Calculated properties

At the r2SCAN+rVV10 level, S substituting for P in a sheet of CrPO5 (1 in 4) shows a total spin moment per cell of 5 Bohr magnetons and a maximum spin magnetic moment on a single atom of 1.062 Bohr magnetons.

At the r2SCAN+rVV10 level, a neutral Pt-on-Ni antisite (site 1 of 3) in PtNi3O6 (R3) (40-atom cell) shows a total spin moment per cell of 0.000 Bohr magnetons and a maximum spin magnetic moment on a single atom of 1.606 Bohr magnetons.

At the HSE06 hybrid DFT level, neutral P_i in In2AlP3 (No. 6) (supercell of 24 atoms) (remark: doubtful) shows a total spin moment per cell of 0.500 Bohr magnetons and a maximum spin magnetic moment on a single atom of 0.135 Bohr magnetons.

At the SCAN+rVV10 level, neutral Vac_Mg (site 1 of 3) in CaMg6VO8 (No. 123) (supercell of 32 atoms) shows a total spin moment per cell of 4 Bohr magnetons and a maximum spin magnetic moment on a single atom of 1.864 Bohr magnetons.

According to rVV10, P_S (site 2 of 3) in ordered GeS1.5Se0.5 (No. 8) (with 5.56% phosphorus) (remark: doubtful: the cell isn't fully relaxed) has a total spin moment per cell of 1 Bohr magnetons and a maximum spin magnetic moment on a single atom of 0.416 Bohr magnetons.

According to DFT-LDA, a neutral Ba interstitial in Ba4SrAu2O8 (I4/mmm) (30-atom cell) has a total spin moment per cell of 0.000 Bohr magnetons and a maximum spin magnetic moment on a single atom of 0.000 Bohr magnetons.

According to AK13, neutral V_Ni in Mg3NiO4 (No. 65) (supercell of 32 atoms) has a total spin moment per cell of 3.999 Bohr magnetons and a maximum spin magnetic moment on a single atom of 1.317 Bohr magnetons.

According to vdW-DF, Sc_Ta in M'-yttrium tantalate (No. 13) (on 1 of 4 sublattice sites) has a total spin moment per cell of 2 Bohr magnetons and a maximum spin magnetic moment on a single atom of 0.618 Bohr magnetons.

According to r2SCAN meta-GGA, Ga_Zn in Ca5ZnO6 (No. 12) (on 1 of 4 sublattice sites) has a total spin moment per cell of 1 Bohr magnetons and a maximum spin magnetic moment on a single atom of 0.333 Bohr magnetons.

According to DFT (PBEsol), a neutral Sr vacancy (5-fold site) in Sr5Sn3 (Fmmm) (32-atom cell) (remark: doubtful: the moment doesn't fit the electron count, so bands are partly filled on this k-mesh) has a total spin moment per cell of 1.276 Bohr magnetons and a maximum spin magnetic moment on a single atom of 0.125 Bohr magnetons.

At the DFT-LDA level, neutral V_P (next to 4 Ga) in ordered Ga0.75Al0.25P0.75Sb0.25 (No. 160) (supercell of 32 atoms) (remark: doubtful: the moment doesn't fit the electron count, so bands are partly filled on this k-mesh) shows a total spin moment per cell of 0.538 Bohr magnetons and a maximum spin magnetic moment on a single atom of 0.138 Bohr magnetons.

At the r2SCAN meta-GGA level, neutral O_i in CaInVF6 (No. 149) (supercell of 27 atoms) shows a total spin moment per cell of 4 Bohr magnetons and a maximum spin magnetic moment on a single atom of 1.507 Bohr magnetons.